First-principles data

Q: What does harmonic transition-state theory on r2SCAN+rVV10//rev-vdW-DF2 give for the reaction Ir(MeCp)(cod)* → Ir(cyclo[CCH2CH2CHCHCH2CH2CH])(MeCp)* + H* on Ir(111) (cod: 1,5-cyclooctadiene) (remark: the same calculation in rev-vdW-DF2 missed its lab check on barriers; no saddle was found on the path)?
A: The log10 of the forward rate coefficient in s⁻¹ at 200 °C is 12.0, the log10 of the forward rate coefficient in s⁻¹ at 300 °C is 12.0, the log10 of the forward rate coefficient in s⁻¹ at 400 °C is 12.1, the log10(k_rev/s⁻¹) at 300 °C, per site at unit coverages is -13.3 and the log10 γ at 300 °C, γ = reaction probability per gas-surface collision is 0.0.

Task: estimate the harmonic transition-state theory on RPBE//rev-vdW-DF2 result for the reaction NH3* → NH2* + H* on N-terminated ε-TaN(10-11).
Answer: log10 of the forward rate coefficient in s⁻¹ at 200 °C 3.7, log10 of the forward rate coefficient in s⁻¹ at 300 °C 5.2, log10 of the forward rate coefficient in s⁻¹ at 400 °C 6.2, log10(k_rev/s⁻¹) at 300 °C, per site at unit coverages -4.0 and log10 γ at 300 °C, γ = reaction probability per gas-surface collision -0.7

Q: What does harmonic transition-state theory on rev-vdW-DF2 give for splitting of Mo(C2H5)F2* into co-products MoF2* and C2H5* on the (110) face of molybdenum (remark: this method missed its lab check on barriers)?
A: The log10 of the forward rate coefficient in s⁻¹ at 200 °C is 9.0, the log10 of the forward rate coefficient in s⁻¹ at 300 °C is 9.6, the log10 of the forward rate coefficient in s⁻¹ at 400 °C is 10.1 and the log10(k_rev/s⁻¹) at 300 °C, per site at unit coverages is 4.0.

Q: What does harmonic transition-state theory on RPBE//rev-vdW-DF2 give for the reaction CCHCHCHC(C)CHC* → CCHC(C)CHCHCC* + H* on Ru(0001) precovered with 2.0 CN per nm² (1.02 nm² cell)?
A: The log10 of the forward rate coefficient in s⁻¹ at 200 °C is -1.1, the log10 of the forward rate coefficient in s⁻¹ at 300 °C is 1.5, the log10 of the forward rate coefficient in s⁻¹ at 400 °C is 3.3 and the log10(k_rev/s⁻¹) at 300 °C, per site at unit coverages is 4.4.

Task: estimate the harmonic transition-state theory on rev-vdW-DF2 result for the conversion of adsorbed CH2C(N)CHO and adsorbed oxygen into adsorbed CH2C(N)CO and adsorbed OH on Cu(111) (remark: this method missed its lab check on barriers).
Answer: log10 of the forward rate constant in s⁻¹ at 200 °C, per site at unit coverages 1.5, log10 of the forward rate constant in s⁻¹ at 300 °C, per site at unit coverages 3.7, log10 of the forward rate constant in s⁻¹ at 400 °C, per site at unit coverages 5.2 and log10(k_rev/s⁻¹) at 300 °C, per site at unit coverages 5.3

Q: What does harmonic transition-state theory on r2SCAN+rVV10//rev-vdW-DF2 give for the reaction SiI* + H* → HI* + Si* on Si-terminated hexagonal MoSi2(10-11) (remark: the same calculation in rev-vdW-DF2 missed its lab check on barriers; no saddle was found on the path)?
A: The log10 of the forward rate constant in s⁻¹ at 200 °C, per site at unit coverages is -5.8, the log10 of the forward rate constant in s⁻¹ at 300 °C, per site at unit coverages is -2.2, the log10 of the forward rate constant in s⁻¹ at 400 °C, per site at unit coverages is 0.3 and the log10(k_rev/s⁻¹) at 300 °C, per site at unit coverages is 9.6.

Q: What does harmonic transition-state theory on r2SCAN+rVV10//rev-vdW-DF2 give for NO* → N* + O* on Si-terminated NiSi2(111) (remark: the same calculation in rev-vdW-DF2 missed its lab check on barriers; the surface itself rearranges)?
A: The log10 of the forward rate coefficient in s⁻¹ at 200 °C is 9.6, the log10 of the forward rate coefficient in s⁻¹ at 300 °C is 10.3 and the log10 of the forward rate coefficient in s⁻¹ at 400 °C is 10.8.

Task: estimate the harmonic transition-state theory on RPBE//rev-vdW-DF2 result for SiH2Br2(a) → SiHBr2(a) + H(a) on the Si-terminated (111) face of TiSi2, Strukturbericht C54 (remark: no saddle, as the path falls straight to the products; the reactant is unbound in this method, so this means little).
Answer: log10 of the forward rate coefficient in s⁻¹ at 200 °C 13.0, log10 of the forward rate coefficient in s⁻¹ at 300 °C 13.1 and log10 of the forward rate coefficient in s⁻¹ at 400 °C 13.0

Task: estimate the harmonic transition-state theory on RPBE//rev-vdW-DF2 result for the surface reaction Al(C2H5)2F_ads → Al(C2H5)2_ads + F_ads on NiAl(110), Al/Ni termination.
Answer: log10 of the forward rate coefficient in s⁻¹ at 200 °C 8.5, log10 of the forward rate coefficient in s⁻¹ at 300 °C 9.4, log10 of the forward rate coefficient in s⁻¹ at 400 °C 9.9, log10(k_rev/s⁻¹) at 300 °C, per site at unit coverages 12.0 and log10 γ at 300 °C, γ = reaction probability per gas-surface collision -5.4

Task: estimate the harmonic transition-state theory on r2SCAN+rVV10//rev-vdW-DF2 result for the surface reaction Ti(HBr)(NH)Br3_ads → Ti(NH)Br3_ads + HBr_ads at the N/Ti-terminated (100) surface of TiN (remark: the same calculation in rev-vdW-DF2 missed its lab check on barriers; freeing the products takes more than this barrier; a reactant or product has no intact minimum).
Answer: log10 of the forward rate coefficient in s⁻¹ at 200 °C 10.8, log10 of the forward rate coefficient in s⁻¹ at 300 °C 11.0 and log10 of the forward rate coefficient in s⁻¹ at 400 °C 11.1

Q: What does harmonic transition-state theory on optB88-vdW//rev-vdW-DF2 give for the reaction B2* → 2 B* on Al-terminated θ-CuAl2(001) (remark: the same calculation in rev-vdW-DF2 missed its lab check on barriers; the saddle has no imaginary mode on a rigid slab; the surface itself rearranges; the barrier may be too low, as DFT didn't follow the whole path)?
A: The log10 of the forward rate coefficient in s⁻¹ at 200 °C is 2.7, the log10 of the forward rate coefficient in s⁻¹ at 300 °C is 4.5, the log10 of the forward rate coefficient in s⁻¹ at 400 °C is 5.8 and the log10(k_rev/s⁻¹) at 300 °C, per site at unit coverages is 5.9.

Q: What does harmonic transition-state theory on r2SCAN+rVV10//rev-vdW-DF2 give for the reaction ZnCl2* → ZnCl* + Cl* on Rh(111) (remark: the same calculation in rev-vdW-DF2 missed its lab check on barriers; the slab's lower magnetic state isn't used)?
A: The log10 of the forward rate coefficient in s⁻¹ at 200 °C is 10.7, the log10 of the forward rate coefficient in s⁻¹ at 300 °C is 11.0, the log10 of the forward rate coefficient in s⁻¹ at 400 °C is 11.2, the log10(k_rev/s⁻¹) at 300 °C, per site at unit coverages is 8.2 and the log10 γ at 300 °C, γ = reaction probability per gas-surface collision is 0.0.

Task: estimate the harmonic transition-state theory on RPBE//rev-vdW-DF2 result for the reaction Al(CH3CH(CH2)CH3)2Cl* → Al(CH3CH(CH2)CH3)Cl* + CH3CH(CH2)CH3* on Al-terminated Al3Ti(110) (remark: the saddle has no imaginary mode on a rigid slab).
Answer: log10 of the forward rate coefficient in s⁻¹ at 200 °C 11.1, log10 of the forward rate coefficient in s⁻¹ at 300 °C 11.3, log10 of the forward rate coefficient in s⁻¹ at 400 °C 11.5, log10(k_rev/s⁻¹) at 300 °C, per site at unit coverages 6.1 and log10 γ at 300 °C, γ = reaction probability per gas-surface collision -8.0

Q: What does harmonic transition-state theory on r2SCAN+rVV10//rev-vdW-DF2 give for the surface reaction SiHI2_ads → SiHI_ads + I_ads on CoSi(100), Co/Si termination (remark: the same calculation in rev-vdW-DF2 missed its lab check on barriers; the slab's lower magnetic state isn't used)?
A: The log10 of the forward rate coefficient in s⁻¹ at 200 °C is 10.5, the log10 of the forward rate coefficient in s⁻¹ at 300 °C is 10.9 and the log10 of the forward rate coefficient in s⁻¹ at 400 °C is 11.2.

Q: What does harmonic transition-state theory on r2SCAN+rVV10//rev-vdW-DF2 give for the reaction SiH3SiH2* → SiH3* + SiH2* on Si-terminated IrSi(011) (axes b < a < c) (remark: the same calculation in rev-vdW-DF2 missed its lab check on barriers; an adsorbate has partly split; further bonds break past the saddle)?
A: The log10 of the forward rate coefficient in s⁻¹ at 200 °C is 5.6, the log10 of the forward rate coefficient in s⁻¹ at 300 °C is 6.8 and the log10 of the forward rate coefficient in s⁻¹ at 400 °C is 7.7.

Q: What does harmonic transition-state theory on RPBE//rev-vdW-DF2 give for PH* → H* + P* on Al-terminated RuAl(100)?
A: The log10 of the forward rate coefficient in s⁻¹ at 200 °C is 12.2, the log10 of the forward rate coefficient in s⁻¹ at 300 °C is 12.4, the log10 of the forward rate coefficient in s⁻¹ at 400 °C is 12.5 and the log10(k_rev/s⁻¹) at 300 °C, per site at unit coverages is 5.2.

Task: estimate the harmonic transition-state theory on optB88-vdW//rev-vdW-DF2 result for Mo(NH3)F4* decomposition to Mo(NH3)F3* + F* over Mo/N-terminated β-Mo2N(001) (remark: the same calculation in rev-vdW-DF2 missed its lab check on barriers).
Answer: log10 of the forward rate coefficient in s⁻¹ at 200 °C 1.9, log10 of the forward rate coefficient in s⁻¹ at 300 °C 3.8, log10 of the forward rate coefficient in s⁻¹ at 400 °C 5.2 and log10(k_rev/s⁻¹) at 300 °C, per site at unit coverages 5.3

Q: What does harmonic transition-state theory on r2SCAN+rVV10//rev-vdW-DF2 give for the reaction Ta(CH3)Cl4* → TaCl4* + CH3* on Al-terminated Al3Ta(110) (remark: the same calculation in rev-vdW-DF2 missed its lab check on barriers)?
A: The log10 of the forward rate coefficient in s⁻¹ at 200 °C is 5.0, the log10 of the forward rate coefficient in s⁻¹ at 300 °C is 6.2 and the log10 of the forward rate coefficient in s⁻¹ at 400 °C is 7.0.

Task: estimate the harmonic transition-state theory on rev-vdW-DF2 result for splitting of CHCHO* into co-products HCO* and CH* on the (111) face of nickel (remark: this method missed its lab check on barriers).
Answer: log10 of the forward rate coefficient in s⁻¹ at 200 °C 4.8, log10 of the forward rate coefficient in s⁻¹ at 300 °C 6.2, log10 of the forward rate coefficient in s⁻¹ at 400 °C 7.2 and log10(k_rev/s⁻¹) at 300 °C, per site at unit coverages 6.5